Computed values

compound; system; theory; remark; result
Cl-terminated α-cristobalite SiO2(101) (4.9 Cl/nm²); reaction aniline → NHPh* + H* (by N-H scission, opening one of the surface's Si-O bonds), surface cell area 1.63 nm²; HSE06-D3(BJ)//r2SCAN+rVV10; not checked against measurements; ΔE_rxn (separated reactants → adsorbed products) 0.68 eV
bare ruthenium(0001); "reaction RuO4 → RuO3* + O* at a full inhibitor layer of isopropanol (bound by iPrOH → C3H7O* + ½ H2; 3.8 per nm²), less one molecule per cell,, surface cell area 1.57 nm²"; r2SCAN+rVV10; not checked against measurements; ΔE_rxn (separated reactants → adsorbed products) -5.58 eV
*MoO2I2 + *B → *MoO2I + *BI on Mo(321); -; r2SCAN+rVV10//rev-vdW-DF2; this method puts whole depositions too far uphill; reaction energy for separately adsorbed reactants and products 1.46 eV
bond scission of adsorbed CHF2 that gives CF2* and H* on rhodium (111); -; RPBE//rev-vdW-DF2; not checked against measurements; reaction energy for separately adsorbed reactants and products -0.23 eV
bare TiN(100); reaction WCl5 → WCl4* + Cl*, 1.16 nm² cell; RPBE//r2SCAN+rVV10; not checked against measurements; ΔE_rxn (separated reactants → adsorbed products) -3.17 eV
the reaction Ir(C2H4)(Cp)* → Ir(Cp)* + C2H4* on Ir(211); -; RPBE//rev-vdW-DF2; this method puts whole depositions too far uphill; reaction energy for separately adsorbed reactants and products -1.14 eV
(2×1)-reconstructed Si(100) surface with each dimer atom capped by a single F; etch step (*Si)2(*SiF)Si• + Br2(g) → (*Si)2(*SiF)SiBr + Br(g) (the dangling bond taking Br from Br2), cell area 1.18 nm²; HSE06-D3(BJ)//r2SCAN+rVV10; "not checked against measurements; other bonds change too; without the halogen atom's spin-orbit coupling"; "energy of reaction for infinitely separated reactants and products -1.40 eV; energy of reaction from infinitely separated reactants to surface-bound products prior to desorption -3.13 eV"
OH/NH-covered β-Si3N4(0001), with 6.0 OH nm⁻² and 6.0 NH nm⁻²; reaction O-H* + Ru(dmbd)(CO)3 → O-Ru(CO)3(dmbd·H)* (Ru(dmbd)(CO)3 = tricarbonyl(2,3-dimethylbutadiene)ruthenium), surface cell area 1.50 nm²; ωB97M-V//r2SCAN+rVV10; "not checked against measurements; the slab has a lower form"; ΔE_rxn (separated reactants → adsorbed products) -0.50 eV